Simulation summary

G0W0 with spin-orbit coupling run on BiPO4 in I41/a finished: calculated band gap = 4.85 eV [lab value: BiPO4 (phase not stated): optical gap 4.2 eV (Tauc-type extrapolation, hydrothermal powder, UV-Vis diffuse reflectance)]
HSE06 run on monoclinic silver tetrachloroaurate (AgAuCl4) in C2/c finished: calculated band gap = 1.85 eV
r2SCAN+rVV10 run on RbHIBr in Ima2 finished: calculated band gap = 4.47 eV
r2SCAN run on monoclinic calcium zinc oxide (CaZn3O4) in Pm finished: calculated band gap = 1.78 eV